Computed values

interstitial H near the interface of HfO2 on GaAs(110), 6.2 Å into the GaAs from interface 2, the lower (110) face of GaAs against HfO2, bonded to 1 As + 1 Ga at charge +1, bonded to 1 Ga at charge -1; HISS (remark: one site in one model; shallow levels aren't counted; its depth differs with its charge); stable charge state at the VBM of GaAs 1 e; stable charge state for the Fermi level at the GaAs conduction band minimum -1 e
the reaction Rh(EtCp)(chd)* → Rh(cyclo[CH2CHCHCHCHCH])(EtCp)* + H* on Rh(211) precovered with 7.9 NH per nm², 1.78 nm² cell, chd: 1,3-cyclohexadiene; r²SCAN+rVV10//rev-vdW-DF2 (remark: the same calculation in rev-vdW-DF2 missed its lab check on clean surfaces' barriers; the slab's lower magnetic state isn't used; it binds differently on the clean surface); difference in gas-referenced transition-state energy between the covered and clean surfaces (covered − clean) 4.08 eV
interstitial O atom in the vicinity of the a-ZrO$_2$/a-Al$_2$O$_3$ interface, host a-ZrO$_2$, depth from interface 2: 3.2 Å, bonded neighbors: 2 O at q = +2, 3 Zr at q = -2; HISS (remark: one site in one model; shallow levels aren't counted; its depth differs with its charge); stable charge state q at E$_F$ = E$_V$ (amorphous ZrO$_2$) 2 e; equilibrium charge state at E$_F$ = E$_C$ in a-ZrO$_2$ -2 e
(2×1)-reconstructed Si(100) surface with each dimer atom capped by one H, surface Si atom (bonded to H and 2 Si; 0.1 Å above the adsorbate-free surface's top heavy atom) beside adsorbed atomic H, surface coverage 0.85 nm⁻²; HSE06 ΔSCF on r²SCAN+rVV10 geometries (remark: its lab check passed, but had no case like this; a bond of the surface opens; less sure, as electrons probably drifted into a level that the hole pulls down); Si 2p3/2 BE (vs. E$_{vac}$ of the adsorbate-free surface, one-point calibration to experiment) 104.17 eV; Si 2p3/2 BE shift from the substrate signal 0.25 eV
elementary step Ti(CH$_2$)* → Ti* + CH$_2$* on the Si/Ti-terminated Ti$_5$Si$_3$(0001) slab; r²SCAN+rVV10//rev-vdW-DF2 (remark: this method puts whole depositions too far uphill; run without spin, with rev-vdW-DF2's change with spin added; the program warned about an electronic state); energy of reaction with all species adsorbed separately -0.24 eV
adsorbate-free Al (111) facet, Al atom (in AlCl2; bonded to 2 Cl, and to 2 Al of the surface) of the adsorbed product of the step AlCl3 → AlCl2* + Cl*, surface coverage 0.91 nm⁻²; RPBE ΔSCF on r²SCAN+rVV10 geometries (remark: not checked against measurements; the product may have lower forms); shift in Al 2p3/2 core ionisation energy (binding energy plus adsorbate-free surface work function) relative to aluminum attached to 3 Cl in AlCl$_3$ gas -5.02 eV
the reaction Ru(EtCp)(dmpd)* → Ru(CH3C(CH2)CHC(CH2)CH2)(EtCp)* + H* on Ru(10-15) precovered with 1.2 (EtCp) per nm², 1.69 nm² cell, dmpd: 2,4-dimethylpentadienyl; RPBE//rev-vdW-DF2; forward activation barrier from the adsorbed reactant 0.91 eV; saddle-point energy with respect to the gaseous reactant 0.21 eV
adsorbate-free Pd (111) facet, surface Pd atom (bonded to 9 Pd, and to Si of the adsorbate; level with the adsorbate-free surface's top heavy atom) beside the adsorbed product of the step SiH4 → SiH3* + H*, surface coverage 0.95 nm⁻²; r²SCAN ΔSCF on r²SCAN+rVV10 geometries (remark: its lab check passed, but had no case like this; the product may have lower forms); Pd 3d5/2 core-level binding energy relative to E$_F$ (calibrated against one experimental peak) 335.82 eV; Pd 3d5/2 BE shift from the substrate signal 0.73 eV; Pd 3d5/2 BE shift from the substrate line (initial-state part only) 0.20 eV; Pd 3d5/2 XPS shift due to final-state effects, measured from the substrate's own peak 0.53 eV
AlN(0001) with 75% F coverage relative to the top-layer Al sites, surface Al atom (bonded to 3 N, and to C of the adsorbate; 1.8 Å below the adsorbate-free surface's top heavy atom; one of 2 alike) beside intact adsorbed SiMe3Cl, surface coverage 1.00 nm⁻²; r²SCAN on r²SCAN+rVV10 geometries (remark: the slab has an unscreened polarization field; at best metastable, as a reacted form is lower; a bond of the surface opens); initial-state Bader charge of Al (no core hole) 2.40 e; final-state Bader charge of Al, including the core-hole charge 2.60 e
hydroxylated (111)-oriented MgO slab with 13.1 bridged OH groups per nm², F atom (bonded to W; one of 6 alike) of intact adsorbed WF6, surface coverage 1.09 nm⁻²; HSE06 ΔSCF on r²SCAN+rVV10 geometries (remark: its lab check passed, but had no case like this; at best metastable, as a reacted form is lower; a bond of the surface opens; less sure, as electrons probably drifted into a level that the hole pulls down); F 1s BE (vs. E$_{vac}$ of the adsorbate-free surface, one-point calibration to experiment) 687.22 eV
α-phase Ga$_2$O$_3$ (R-3c) where Nb occupies 1.56% of the Ga sites, dopant density 6.5 × 10²⁰ cm⁻³, neutral dopants on a regular lattice, r2SCAN cell of the dopant-free crystal, SOC off; DFT (r2SCAN) (remark: not checked against measurements; dopant states pin the Fermi level, so the carrier count is an estimate); centroid of the second-lowest majority-spin Nb d band in the conduction band, measured from the valence band maximum 4.78 eV; lower edge of the second-lowest majority-spin Nb d resonance in the conduction band relative to the valence band maximum 4.77 eV; upper edge of the second-lowest majority-spin Nb d resonance in the conduction band relative to the VBM 4.84 eV; occupied fraction of the second-lowest majority-spin Nb d-like level in the CB 0.0 %; localisation on Nb of the next-to-lowest majority-spin Nb d level in the conduction band 75 %
reaction Al(C$_2$H$_5$)$_3$* → Al(C$_2$H$_5$)$_2$* + C$_2$H$_5$* on Al/Rh-terminated RhAl(110) precovered with 5.9 Cl per nm², in-plane cell area 1.01 nm²; rev-vdW-DF2 (remark: this method missed its lab check on clean surfaces' barriers; the saddle has no imaginary mode on a rigid slab; the layer rearranges into a higher form than its reference, and a lower one may exist; it binds differently on the clean surface); difference in gas-referenced transition-state energy between the covered and clean surfaces (covered − clean) 0.81 eV
a-Si$_3$N$_4$ (4.3 F nm⁻², 4.3 NH nm⁻²), etch step (*N)3SiF + FNO(g) → (*N)2SiF2 + *N(NO) (FNO breaking the Si-N back bond), Si site with initial bond lengths Si-F 1.58 Å and Si-N 1.73, 1.77, 1.80 Å, breaking the 1.77 Å bond, 1.16 nm² cell; transition-state theory on RPBE//r²SCAN+rVV10 (remark: r2SCAN+rVV10 missed its lab check on barriers; a lower path may exist; its edge-sharing tetrahedra may be unusually reactive; one patch of a glass that a learned potential made; one site of one small amorphous model; the saddle may be that of another motion; the surface is metastable, as it has a lower form); log10(r/s⁻¹) for barrier crossing per vacant site from the gas at 1 Torr and 25 °C -14.1; log10(r/s⁻¹) for barrier crossing per vacant site from the gas at 1 Torr and 250 °C -7.7; log10(r/s⁻¹) for barrier crossing per vacant site from the gas at 1 Torr and 600 °C -4.1
cubic Y2O3 (space group Ia-3), Si on Y's site next to a vacancy of O, charge 0, spin 1/2, on the Y site with 6 O at a mean 2.28 Å, about C1 symmetry; PBEsol on HSE06 geometries (remark: this charge is never the stable one); spin population summed over all O atoms 0.29 electrons; spin population summed over all Si atoms 0.37 electrons; spin population summed over all Y atoms 0.34 electrons
β-Ga$_2$O$_3$, ($\mathrm{Li_{Ga}}$–$\mathrm{Si_{Ga}}$) defect complex, charge -1, at a 4-fold site of Ga and a 6-fold site of Ga, C1 symmetry, local vibrational mode: the 2nd highest of 4, mainly a stretch of O-Si; RPBE at r²SCAN's lattice (remark: its lab check passed, but had no case like this); mode frequency (harmonic) 860 cm⁻¹
(0001) slab of Al$_{0.67}$Sc$_{0.33}$N in the wurtzite structure between the IrO$_2$ faces of shorted SrIrO$_3$(001) electrodes, 8 cation planes thick, ordered alloy with zigzag chains of the rarer cation, cubic perovskite SrIrO3 strained to fit the film, single domain; r²SCAN+rVV10 (remark: not checked against measurements); minimum in-plane principal strain applied to the electrode to match the film (positive for tension) 0.6 %; higher principal misfit strain in the electrode fitted to the film (+ tensile, − compressive) 5.1 %
amorphous Ga-Zn-O with Ga:Zn = 1:1, O atom (bonded to 2 Ga and 1 Zn; 3.23 Å from the defect) (the lower in coupling of 2 such) at an O vacancy with one H 2.4 Å away (charge -1; as H on metal; the missing O was bonded to 1 Ga and 2 Zn; the metals nearest to the vacant site are Ga at 1.4 Å, Zn at 1.6 Å, Zn at 1.7 Å, Ga at 3.3 Å and Ga at 3.4 Å); DFT (r2SCAN) (remark: such values missed their lab check; a learned potential made the glass; metals trap two of the electrons); ¹⁷O NMR quadrupolar coupling parameter C_Q 4.88 MHz; asymmetry parameter η of the electric field gradient tensor 0.37
the reaction Mo(NH)(PF3)* → Mo(PF3)* + NH* on Mo/N-terminated β-Mo2N(001); optB88-vdW//rev-vdW-DF2 (remark: the same calculation in rev-vdW-DF2 missed its lab check; close to its periodic image, so may depend on the cell's size; only an estimate, as no saddle converged; the top lies below the separated reactants or products); forward activation barrier from the adsorbed reactant 0.30 eV
the gas-phase dissociation SiMe3(hfac) → SiMe2(hfac) + CH3, hfac: hexafluoroacetylacetonato; r²SCAN-D4//ωB97X-D3(BJ) (remark: not checked against measurements); dissociation energy at 0 K 1.19 eV
transition state of the gas-phase ligand exchange SiH(N(CH3)2)3 + GeH4 → SiH2(N(CH3)2)2 + GeH3N(CH3)2, S = 0 pathway; ωB97X-D3(BJ); r(Ge–N) for the bond being formed 2.09 angstrom; Mayer bond index for the forming Ge-N bond 0.49
an O vacancy near the interface of HfO2 on In-terminated InP(001), 3.3 Å into the amorphous HfO2 from interface 1, the upper cation-terminated (001) face of InP against HfO2, at a site bonded to 4 Hf; hybrid DFT (HSE06) (remark: one site in one model; this method missed its lab check); a$_{iso}$ (177Hf, atom with the most spin, q = +1) 276.7 MHz
TiN(111) with a complete NH monolayer at the would-be N positions, C atom (bonded to 3 H and C; one of 3 alike) of intact adsorbed AlEt3, surface coverage 1.08 nm⁻²; r²SCAN ΔSCF on r²SCAN+rVV10 geometries (remark: not checked against measurements; an idealized termination); initial-state part of the C 1s shift (relative to C bonded to 3 H and C in gaseous AlEt3, after adding the adsorbate-free surface's work function) -1.42 eV
SiCl$_4$ adsorbed on Si-terminated NiSi$_2$(111) precovered with 15.6 Ni per nm², in-plane cell area 1.15 nm²; rev-vdW-DF2 (remark: this method missed its lab check on clean surfaces); energy of adsorption (negative = exothermic) -0.87 eV
vacant Ge site near the interface between a SiO$_2$ layer and the underlying Si$_{0.5}$Ge$_{0.5}$(001) held at the in-plane lattice constant of Si, at a depth of 3.7 Å in the Si$_{0.5}$Ge$_{0.5}$ from interface 1, with 1 Ge + 3 Si as nearest neighbors; HISS (remark: one site in one model; one charge is only metastable; the same calculation in HSE06 missed its lab check); thermodynamic charge transition level ε(-1/-2) referenced to the Si$_{0.5}$Ge$_{0.5}$ valence band maximum 1.05 eV
monoclinic-phase (P21/c) HfO$_2$ (001) capacitor with shorted O-terminated RuO$_2$(100) top and bottom electrodes, 8 cation planes thick, clamped to the polar phase's lattice, twofold axis a along the polar phase's long axis, rutile RuO2 strained to fit the film, single domain; PBEsol with a finer k-mesh on r²SCAN+rVV10 geometries (remark: not checked against measurements; an electrode reconstructed; an interface reacted; an energy is sensitive to spin; an electrode reconstructed in the reference capacitor); E − E$_{polar}$ for the same capacitor stack -11 meV per formula unit
TaCl(ads) → Ta(ads) + Cl(ads) on TaSi$_2$(10-12) (Si termination) with 15.7 Si nm⁻² preadsorbed, in-plane cell area 1.53 nm²; harmonic transition-state theory on optB88-vdW//rev-vdW-DF2 (remark: the same calculation in rev-vdW-DF2 missed its lab check on clean surfaces' barriers; an adsorbed state may be short-lived; the layer has a lower arrangement that the search missed; the surface itself rearranges; the layer rearranges into a higher form than its reference, and a lower one may exist; the layer is metastable; only an estimate, as no saddle converged); log10 of the rate constant of the forward reaction in s⁻¹ at 200 °C -0.5; log10 of the rate constant of the forward reaction in s⁻¹ at 300 °C 1.7; log10 of the rate constant of the forward reaction in s⁻¹ at 400 °C 3.3
HfZrO$_4$ (space group P2$_1$), $\mathrm{Ce_{Zr}}$, atomically ordered alloy; hybrid DFT (HSE06); d$_{NN}$(Ce–O) at q = 0 2.10 angstrom; displacement of Ce from the lattice site in charge state 0 0.09 angstrom; d$_{NN}$(Ce–O) at q = -1 2.21 angstrom; displacement of Ce from the lattice site in charge state -1 0.11 angstrom
atomic Cl adsorbed on Si-terminated Mo$_3$Si(110) precovered with 4.4 Cl per nm², in-plane cell area 1.35 nm²; rev-vdW-DF2 (remark: this method missed its lab check on clean surfaces); energy of adsorption (negative = exothermic) -3.40 eV; ΔΔE_ads vs. clean surface (positive = weaker binding) -0.05 eV
protonolysis reaction ScBr$_3$(g) + H$_2$O$_2$(g) → Sc(OOH)Br$_2$(g) + HBr(g); CCSD(T)//ωB97X-D3(BJ) (remark: the same calculation in ωB97M-V missed its lab check on transition metals' reaction enthalpies); molar reaction enthalpy Δ$_r$H at T = 298 K -19.8 kJ/mol
In_As in the vicinity of the HfO$_2$/InAs(001) (In-terminated) interface, 1.1 Å into the InAs from interface 2, the lower cation-terminated (001) face of InAs against HfO2, at a site bonded to 4 In; hybrid DFT (HSE06) (remark: one site in one model); total spin moment in charge state 0 0.00 Bohr magnetons; shortest bond length of the In atom, to O, charge state 0 2.236 angstrom; Q(In) from IAO analysis, charge state 0 0.06 e
4H-SiC (space group P63mc), Si on C's site next to vanadium (V, which isn't a vacancy) on Si's site, 4H polytype, charge +3, Cs symmetry, local vibrational mode: the highest of 4, mainly a stretch of C-Si; DFT (r2SCAN) (remark: may lie within the host's longitudinal optical band); fractional contribution to the mode kinetic energy from a C neighbour 1.76 Å away from the Si of the defect 0.60; proportion of the vibrational mode's kinetic energy localised on the silicon of the defect 0.23; angle of the mode eigenvector to the crystallographic c axis at the defect's silicon atom 74 deg
uncoated NiAl(110) substrate, ordered monolayer of the phosphonic acid C2H7O3P (R-PO(OH)2 → RPO3H* + ½ H2, R = ethyl), 4.33 molecules/nm², 1 per cell; rev-vdW-DF2 (remark: not checked against measurements); average reaction energy per adsorbate (uncoated surface and gas as reference, negative = favourable) -2.43 eV; area-normalised energy of reaction between the uncoated substrate and the vapour (negative when exothermic) -10.5 eV/nm²; WF of the uncoated surface 4.96 eV